Computed values

Crystal, Space group, Case, Method, Remark, Lowest zone-center optical phonon frequency (negative if imaginary) [1/cm]
Ag3BiSe4, P-43m, -, PBEsol, -, 27.67
cubic antiperovskite Ca3GeO, Pm-3m, -, SOGGA11, doubtful, 107.7
GaZn2Nb, P4/mmm, -0.75% uniaxial strain along [100], HSE06, -, 155.5
HfZrS4, C2/c, -, r2SCAN+rVV10, -, 58.48